Simulation summary

We ran DFT (r2SCAN) on La2GaAl2Ge (space group #187) (under biaxial strain of -0.5% in the (0001) plane) and found that its mean density of states in a window of roughly ±0.2 eV centred on EF is 0.403 states/eV per atom, its energy relative to the unstrained structure is 0.704 meV per atom and its average in-plane stress (σxx + σyy)/2 (tensile > 0) is -0.903 GPa.